Calculations on SnGeS4 (space group P-42_1m, #113) with DFT (PBE) yield a calculated bandgap energy of 0.00 eV. With HSE06@PBE, we obtain for Cd3ZnS4 (space group Pm, #6) a calculated bandgap energy of 2.23 eV.